Computed values

Task: estimate the a mean-field microkinetic model on r2SCAN+rVV10//rev-vdW-DF2 (worse than guessing on published processes) result for thermal ALD of Rh on Rh(111) using RhCl3 followed by AlH3(N(CH3)3) (doses: 10 Pa for 2 s then 100 Pa for 10 s, with 5 s purges) (remark: this model missed its lab check; some by-products' volatility is assumed; saturation is unsure, as dense layers rebuild the surface; the slab's lower magnetic state isn't used; no growth of Rh, with solid C favoured; that may be false, as this functional puts deposition too far uphill; the co-reactant alone keeps depositing its own metal; a gap in growth may be false, as a full layer can jam in the model).
Answer: net Rh GPC at 200 °C 0.00 atoms/nm²